Calculated properties

| crystal | space group | functional | result |
|---|---|---|---|
| Sr2MnTcO6 | #87 | r2SCAN | calculated electronic band gap 0.00 eV |
| Ge | #193 | PBE | magnetization M 0.00 μ_B/atom |